{"compound": "non-crystalline Al2SiO5", "system": "reaction Al-O + HCl → Al-Cl + H-O of one molecule with one Al-O bond, for one 1.91 Å Al–O linkage taken as typical, its attacked Al starting with 6 bonds to O and its outgoing O with 3 to Al at 95° and 164° to the linkage, once the molecule has reacted", "method": "r²SCAN+rVV10", "remark": "a learned potential made the glass; other bonds change too; the molecule falls apart with no barrier", "Bader charge of the attacked Al [e]": 2.52, "Bader charge of the leaving O [e]": -1.49, "Bader charge of the molecule's Cl [e]": -0.83, "Bader charge of the transferred H [e]": 0.63}